Relaxed structures from a DFT study of these cases:
- solid Mn(C13H19)(CO)2 (C13H19 has SMILES C=CCCc1c(C)c(C)c(C)[c-]1C); molecular crystal, hypothetical packing copied from the Re analogue
- gaseous Mn(C13H19)(CO)2 (C13H19 has SMILES C=CCCc1c(C)c(C)c(C)[c-]1C); hypothetical packing copied from the Re analogue

They can include metastable forms, forms that only their symmetry keeps from distorting, and reference structures, such as a clean host or a free molecule. Many lattices were held, and may come from another functional.

The crystal (Mn(C13H19)(CO)2), relaxed in rev-vdW-DF2 with the lattice free:
{"group": "P2_1/c", "cell": {"a": 8.875, "b": 13.647, "c": 13.266, "beta": 126.38}, "sites": [["C", "4e", 0.0085, 0.2176, 0.3858], ["C", "4e", 0.0279, 0.1841, 0.1883], ["C", "4e", 0.0353, 0.68, 0.6225], ["C", "4e", 0.0442, 0.2137, 0.6832], ["C", "4e", 0.0992, 0.0961, 0.9311], ["C", "4e", 0.1554, 0.1241, 0.3066], ["C", "4e", 0.1606, 0.6622, 0.1678], ["C", "4e", 0.1804, 0.553, 0.1673], ["C", "4e", 0.1907, 0.1748, 0.4222], ["C", "4e", 0.2338, 0.6722, 0.6846], ["C", "4e", 0.2794, 0.6445, 0.911], ["C", "4e", 0.3106, 0.7312, 0.2121], ["C", "4e", 0.3414, 0.676, 0.4294], ["C", "4e", 0.3415, 0.5798, 0.7097], ["C", "4e", 0.4925, 0.2053, 0.2366], ["H", "4e", 0.0025, 0.1805, 0.5951], ["H", "4e", 0.0301, 0.6434, 0.3988], ["H", "4e", 0.0375, 0.03, 0.8727], ["H", "4e", 0.0464, 0.5153, 0.1264], ["H", "4e", 0.09, 0.0523, 0.2946], ["H", "4e", 0.1382, 0.0775, 0.0248], ["H", "4e", 0.152, 0.1729, 0.7668], ["H", "4e", 0.2293, 0.534, 0.1102], ["H", "4e", 0.2297, 0.1123, 0.9422], ["H", "4e", 0.2484, 0.1216, 0.4996], ["H", "4e", 0.2712, 0.5162, 0.7156], ["H", "4e", 0.2831, 0.5228, 0.2619], ["H", "4e", 0.2899, 0.1081, 0.322], ["H", "4e", 0.2961, 0.2332, 0.4559], ["H", "4e", 0.358, 0.5663, 0.6348], ["H", "4e", 0.3921, 0.239, 0.6711], ["H", "4e", 0.4515, 0.1342, 0.1882], ["H", "4e", 0.479, 0.2, 0.3139], ["H", "4e", 0.4828, 0.584, 0.7986], ["Mn", "4e", 0.1836, 0.7448, 0.8067], ["O", "4e", 0.3435, 0.5775, 0.9806], ["O", "4e", 0.452, 0.6215, 0.5085]]}

A free molecule (15 C, 19 H, 1 Mn and 2 O atoms), relaxed in rev-vdW-DF2:
37
pbc="F F F"
H 2.603 -2.778 -0.504
H 1.063 -3.017 -1.362
H 1.173 -3.363 0.376
H 1.017 -2.431 2.437
H 0.716 -0.916 3.312
H 2.358 -1.306 2.751
H 2.154 -0.582 -2.797
H 0.518 -1.255 -2.958
H 0.783 0.495 -3.124
H 0.153 1.299 3.026
H 0.143 2.636 1.857
H 1.683 2.016 2.473
H -1.774 2.877 -1.907
H -1.017 1.487 -2.683
H 0.85 2.685 -1.725
H -0.014 3.024 -0.228
H -3.177 0.771 0.959
H -1.755 1.917 1.062
H -2.88 0.533 -1.455
O -1.975 -2.367 -1.761
O -2.213 -1.669 2.41
C -1.555 -1.589 -0.986
C -1.679 -1.18 1.486
C 1.507 -2.677 -0.415
C 1.287 -1.367 2.489
C 1.09 -0.399 -2.566
C 0.671 1.718 2.15
C -1.21 1.946 -1.701
C 0.129 2.259 -1.006
C -2.243 1.111 0.508
C -2.063 0.988 -0.884
C 1.13 -1.262 -0.11
C 1.034 -0.67 1.189
C 0.914 -0.225 -1.088
C 0.751 0.729 1.031
C 0.652 0.995 -0.379
Mn -0.826 -0.435 0.125
